In$_2$S$_3$SeZn [Cm] by PBEsol (remark: doubtful) => mean electronic relative permittivity 6.889, long-wavelength refractive index (mean over directions) 2.625
CaMgMo$_2$O$_8$ [P422] by PBEsol => mean electronic relative permittivity 4.594, long-wavelength refractive index (mean over directions) 2.143, birefringence (extraordinary less ordinary index) -0.085
Ge4SSe3 [Cmc21] by HLE16 => mean electronic relative permittivity 11.57, long-wavelength refractive index (mean over directions) 3.402
AlB$_3$In$_2$P$_3$Sb$_3$ [P31m] by PBEsol (remark: doubtful) => mean electronic relative permittivity 11.87, long-wavelength refractive index (mean over directions) 3.446